crystal	space group	case	method	remark	result	observed
MnNi$_2$Zn intermetallic	No. 47	strained +4.5% in shear between [010] and [100]	r²SCAN+rVV10	-	net magnetic moment μ 1.17 μB per atom	-
ordered W$_{0.25}$Mo$_{0.75}$N	No. 186	at p = 2.5 GPa	PBEsol	-	cell volume per atom 9.8 Å³ per atom	-
PtS2	P-3m1	-	optB86b-vdW	-	min. optical phonon freq. at Γ (imag. as negative) 290.3 cm-1	-
Pt$_2$NiCu intermetallic	No. 187	-	PBE	-	density of states N(E) averaged over approximately E$_F$ ± 0.2 eV 1.380 states/eV per atom; average Fermi velocity 2.670 10⁵ m/s; spin polarisation near the Fermi level -65.95 %; largest local spin magnetic moment μ$_{spin}$ 0.807 Bohr magnetons; free-carrier plasma energy averaged over all directions 5.699 eV; ab-plane unscreened plasma frequency 6.418 eV	-
GeSiO$_3$	No. 38	-	PBE	without LO-TO splitting	ω$_{max}$(Γ) 891 cm-1	-
ordered Cd$_{0.5}$Zn$_{0.5}$SnO$_3$	No. 146	-0.75% biaxial strain parallel to (10$\bar{1}$0)	MACE-MPA-0+D3(BJ) (machine-learned potential)	-	E$_{strain}$ 0.910 meV atom⁻¹; mean in-plane stress σ$_∥$ (positive = tensile) -1.588 GPa	-
W$_3$CrN$_4$ (tungsten chromium nitride)	No. 12	at p = 10 GPa	r2SCAN	-	cell volume per atom 9.5 Å³ per atom	-
cubic SrSnO3	Pm-3m	-	revPBE	-	computed energy band gap 1.51 eV	SrSnO3 (perovskite, Pnma): optical gap = 4.06 eV
ordered CdSe$_{0.5}$Te$_{0.5}$	No. 164	-	PBEsol	-	cell volume per atom 24.7 Å³ per atom	-
Fe$_5$Co$_2$Ni$_3$ intermetallic	No. 10	-	PET-OMat-S (machine-learned potential)	without LO-TO splitting	ω$_{max}$(Γ) 286 cm-1	-
TiMn$_6$Al$_3$As$_3$ (titanium manganese aluminum arsenide)	No. 187	-	TPSS	-	net magnetic moment μ 0.91 μB per atom	-
ScGe2SbTe5	P3m1	-0.5% biaxial strain in the (10-10) plane	rev-vdW-DF2	-	computed min. direct gap 0.365 eV	-
Ga$_8$P$_3$NAs$_4$	No. 160	-	PBEsol	-	ρ 4.981 g cm⁻³; average nearest-neighbor distance 2.263 Å; lattice parameter along the a axis 7.681 Å; c-axis length 18.88 Å	-
W3MoS8	Imm2	+1.5% shear strain between [100] and [010]	GFN1-xTB (tight binding)	-	hole eff. mass (directional harmonic avg.) 1.014 m_e	-
HfPtS$_4$ (hafnium platinum sulfide)	No. 10	+1% biaxial strain parallel to (100)	PBE+D3(BJ)	-	maximum first-shell bond length around sulfur 2.549 Å; out-of-plane strain normal to (100) -0.885 %	-
lanthanum disilicide	No. 212	-	PBE	doubtful: the cell is unstable against strain in DFT	single-crystal elastic constant C11 -83.49 GPa; single-crystal elastic constant C12 159.2 GPa; single-crystal elastic constant C44 18.57 GPa	-
KNaBr$_3$ (potassium sodium bromide)	No. 167	-	PET-OMat-S (machine-learned potential)	-	ΔE$_f$ -1.28 eV per atom	-
CaF2-type cobalt disilicide	-	-1% biaxial strain parallel to (001)	PET-OMat-S (machine-learned potential)	-	min. optical phonon freq. at Γ (imag. as negative) 302.4 cm-1	-
cadmium diarsenide	No. 98	-	PBEsol	without LO-TO splitting	ω$_{max}$(Γ) 254 cm-1	-
TaMnRuAl intermetallic	No. 216	-	r2SCAN	-	density of states N(E) averaged over approximately E$_F$ ± 0.2 eV 0.731 states/eV per atom; average Fermi velocity 2.284 10⁵ m/s; spin polarisation near the Fermi level -96.47 %; largest local spin magnetic moment μ$_{spin}$ 1.134 Bohr magnetons	-
ZrSSe	No. 156	-	PET-MAD-S 1.6+D3(BJ) (machine-learned potential)	-	cell volume per atom 24.0 Å³ per atom	-
Lu$_2$GaYO$_6$ (lutetium gallium yttrium oxide)	No. 187	-	LDA	-	ρ 7.736 g cm⁻³; average nearest-neighbor distance 2.059 Å; lattice parameter along the a axis 3.558 Å; c-axis length 11.84 Å; average Y-site bond length (5 nearest neighbors) 2.120 Å	-
Co3NiSi8	Pmmm	+3% uniaxial strain along [001], other dimensions held	PBE	doubtful	E$_{strain}$ 9.615 meV atom⁻¹	-
ordered Mg$_{0.5}$Cd$_{0.5}$Te	No. 160	-2% biaxial strain parallel to (0001)	GLLB-SC	-	hole eff. mass (directional harmonic avg.) 0.315 m_e	-